DFT results

Compound & System & Method & Remark & Reaction energy (final less initial state) [eV] \\
\hline
a regular Si-O bond near the interface of amorphous SiO2 on amorphous InGaZnO4 (model 2) & 0.8 Å into the amorphous SiO2 from interface 2, total charge 0, reaction: Si-O + H2 → Si-H + H-O & HISS & one path at one site in one model; an end point may not be fully relaxed; the path dips below its start; not checked against measurements & 1.56 \\
N dangling bond (backed by three Ga) near the interface of SiO$_{2}$ on the polar faces of GaN & 0.8 Å into the GaN from interface 2, the N face, (000-1), of GaN against SiO2, total charge 0, reaction: N• + H2 → N-H + H & RPBE & one path at one site in one model; the reactants have a lower arrangement; not checked against measurements & -0.55 \\
a regular Si-Si bond near the interface of nitrided SiO2 on Si(001) & 1.2 Å into the Si from interface 1, total charge 0, reaction: Si-Si + HCl → Si-Cl + H-Si & r2SCAN+rVV10 & one path at one site in one model; not checked against measurements & -0.04 \\
trivalent silicon defect bonded to three carbon atoms near the interface of SiO$_{2}$ on the polar faces of 4H-SiC & 0.8 Å into the 4H-SiC from interface 1, the Si face, (0001), of 4H-SiC against SiO2, total charge 0, reaction: Si• + NH3 → Si-NH2 + H & RPBE & one path at one site in one model; an end point may not be fully relaxed; the path dips below its start; not checked against measurements & 1.93 \\
near-interface As dangling bond back-bonded to one Al, one Ga and one In in Al$_{2}$O$_{3}$/As-terminated In$_{0.5}$Ga$_{0.5}$As(001) & 1.0 Å into the In0.5Ga0.5As from interface 2, the lower As-terminated (001) face of In0.5Ga0.5As against Al2O3, total charge +1, reaction: As-H + H on an anion → bare As + H2 & HISS & one path at one site in one model; the bonds that change differ from those named; an end point may not be fully relaxed; the path dips below its start; not checked against measurements & 0.81 \\
O vacancy near the interface of monoclinic HfO$_{2}$(001) on amorphous SiO$_{2}$ & 2.2 Å into the amorphous SiO2 from interface 1, total charge +1, reaction: among the atoms of Si-H-Si, a step that breaks Hf-O, Hf-O, Si-O, Si-O and Si-H and forms Si-Si and O-H & HSE06 & one path at one site in one model; may include a change elsewhere in the stack; the products have a lower arrangement; not checked against measurements & 2.23 \\
N(Si)2 dangling-bond defect near the interfaces of Si$_{3}$N$_{4}$ with the polar faces of GaN & 4.8 Å into the amorphous Si3N4 from interface 2, the N face, (000-1), of GaN against Si3N4, total charge 0, reaction: N-H + H′2 → N-H′ + HH′ & RPBE & one path at one site in one model; not checked against measurements & 0.00 \\
regular indium-oxygen bond near the interface of amorphous HfO$_{2}$ on amorphous In$_{2}$O$_{3}$ & 0.5 Å into the amorphous In2O3 from interface 1, total charge 0, reaction: among the atoms of In-O + H2, a step that breaks In-O, In-O, In-O, In-O, In-O, In-O and H-H and forms In-O, In-O, In-O, In-H, In-H, In-O, In-O, In-O and O-H & r2SCAN & one path at one site in one model; not checked against measurements & -0.67 \\
N DB with two Ga back bonds and one Al back bond near the Si$_{3}$N$_{4}$/Al$_{0.25}$Ga$_{0.75}$N interfaces on the polar faces & 0.9 Å into the Al0.25Ga0.75N from interface 2, the N face, (000-1), of Al0.25Ga0.75N against Si3N4, total charge 0, reaction: N• + H2 → N-H + H & HSE06 & one path at one site in one model; the released atom ends up bonded, not free; an end point may not be fully relaxed; the path dips below its end; not checked against measurements & -0.67 \\
V_O near the interface of HfO$_{2}$/SiO$_{2}$ on Si$_{0.75}$Ge$_{0.25}$(001) pseudomorphically strained to Si & 1.2 Å into the amorphous SiO2 from interface 1, the upper (001) face of Si0.75Ge0.25 against SiO2, total charge +1, reaction: among the atoms of Si-H-Si, a step that breaks Si-H and forms O-H & HSE06 & one path at one site in one model; the products have a lower arrangement; not checked against measurements & 1.60 \\
gallium dangling bond back-bonded to three nitrogen atoms near the interface of SiO$_{2}$ on polar Al$_{0.25}$Ga$_{0.75}$N faces & 0.6 Å into the Al0.25Ga0.75N from interface 1, the metal face, (0001), of Al0.25Ga0.75N against SiO2, total charge 0, reaction: Ga• + HF → Ga-F + H & LC-ωPBE & one path at one site in one model; the released atom ends up bonded, not free; an end point may not be fully relaxed; the start is hardly a minimum; the path dips below its end; not checked against measurements & -1.15 \\
threefold-coordinated Ge atom with one dangling bond and three Ge neighbours, near the interface between GeO$_{2}$ and Ge(001) & 0.9 Å into the Ge from interface 1, total charge +1, reaction: Ge-H + H on an anion → bare Ge + H2 & HSE06 & one path at one site in one model; not checked against measurements & 1.36 \\
threefold-coordinated Si atom with one dangling bond and three Si neighbours, near the interface between Si$_{2}$N$_{2}$O and Si(001) & 1.0 Å into the Si from interface 2, total charge 0, reaction: Si• + HF → Si-F + H & RPBE & one path at one site in one model; the released atom ends up bonded, not free; not checked against measurements & -0.41 \\
regular aluminum-oxygen bond near the interface of amorphous Al$_{2}$O$_{3}$ on amorphous In$_{3}$GaZn$_{2}$O$_{8}$ & 2.8 Å into the amorphous Al2O3 from interface 2, total charge 0, reaction: among the atoms of Al-O + HF, a step that breaks O-Al, Al-O, Al-O and O-H and forms Al-O, Al-O and O-H & r2SCAN+rVV10 & one path at one site in one model; an end point may not be fully relaxed; not checked against measurements & -0.38 \\
Si dangling bond back-bonded to two Si and one O near the interface of the HfO$_{2}$/SiO$_{2}$/Si(001) stack & 0.5 Å into the Si from interface 4, the lower (001) face of Si against SiO2, total charge 0, reaction: Si-H + H2O → Si-OH + H2 & HSE06 & one path at one site in one model; the molecule starts bonded to another atom; the products have a lower arrangement; not checked against measurements & 1.01 \\
regular indium-oxygen bond near the interface of amorphous Al$_{2}$O$_{3}$ on amorphous InGaZnO$_{4}$ & 2.0 Å into the amorphous InGaZnO4 from interface 1, total charge 0, reaction: among the atoms of In-O + HF, a step that breaks In-O, In-O, In-O, In-O, Zn-O, O-Al and O-H and forms In-O, In-O, In-F, In-O, O-Al, O-Al and O-H & HSE06 & one path at one site in one model; may include a change elsewhere in the stack; not checked against measurements & -0.59 \\
dangling bond on a silicon atom with two Si and one O nearest neighbors, in the vicinity of the Al$_{2}$O$_{3}$/Si(001) interface & 0.6 Å into the Si from interface 1, the upper (001) face of Si against Al2O3, total charge 0, reaction: Si• + H2O → Si-OH + H & r2SCAN & one path at one site in one model; the released atom ends up bonded, not free; an end point may not be fully relaxed; the path dips below its start; not checked against measurements & -0.51 \\
a Ga dangling bond (backed by two As and one O) near the interface of Al2O3 on Ga-terminated GaAs(001) & 0.8 Å into the GaAs from interface 1, the upper cation-terminated (001) face of GaAs against Al2O3, total charge 0, reaction: Ga-H → bare Ga + H in a nearby bond & HSE06 & one path at one site in one model; the bonds that change differ from those named; not checked against measurements & 1.46 \\
regular zinc-oxygen bond near the interface of amorphous Al$_{2}$O$_{3}$ on amorphous InGa$_{3}$Zn$_{2}$O$_{8}$ & 0.5 Å into the amorphous InGa3Zn2O8 from interface 2, total charge 0, reaction: among the atoms of Zn-O + H2O, a step that breaks O-Al, Al-O and O-H and forms In-O, O-Al and O-H & RPBE & one path at one site in one model; not checked against measurements & 0.18 \\
O vacancy near the interface of amorphous Al$_{2}$O$_{3}$ on the (001) surface of bixbyite In$_{2}$O$_{3}$ & 1.1 Å into the amorphous Al2O3 from interface 2, total charge 0, reaction: the O vacancy + H2 → 2 H on its cations & HISS & one path at one site in one model; an end point may not be fully relaxed; may include a change elsewhere in the stack; not checked against measurements & -1.66 \\
regular indium-oxygen bond near the interface of amorphous Al$_{2}$O$_{3}$ on amorphous InGaZn$_{4}$O$_{7}$ & 2.0 Å into the amorphous InGaZn4O7 from interface 2, total charge 0, reaction: among the atoms of In-O + HF, a step that breaks In-O, Zn-F, Zn-O, Zn-O, O-H and Al-O and forms In-F, Zn-O, Zn-O, Zn-F, O-Al, Al-O and O-H & RPBE & one path at one site in one model; not checked against measurements & -0.34 \\
a Si dangling bond (backed by two O and one Si) near the interface of SiO2 on Si0.75Ge0.25(110) strained to Si & 1.4 Å into the amorphous SiO2 from interface 1, total charge 0, reaction: Si-H → H in one of that atom's back bonds & HSE06 & one path at one site in one model; the bonds that change differ from those named; this method missed its lab check & 1.75 \\
near-interface O vacancy in Si$_{4}$O$_{5}$N$_{2}$/Si(001) & 0.8 Å into the amorphous Si4O5N2 from interface 1, total charge 0, reaction: among the atoms of Si-Si + H2, a step that breaks H-H and forms Si-H and Si-H & HSE06 & one path at one site in one model; not checked against measurements & -2.21 \\
an O vacancy near the interface of amorphous HfO2 on amorphous InGaZnO4 & 6.3 Å into the amorphous InGaZnO4 from interface 1, total charge +2, reaction: H in the O vacancy + H on a nearby anion → the vacancy + H2 & HISS & one path at one site in one model; the end was held apart, and is no minimum; the H2 is bound to the site; not checked against measurements & 1.59 \\